First-principles data

crystal; symmetry; theory; remark; formation energy referenced to the I4/m phases of Sr₂GaSbO₆ and Ca₂GaSbO₆ [meV atom⁻¹]
SrCaGaSbO6; I-4; r2SCAN; doubtful: the cell and its end members may not have kept one structure; 5.026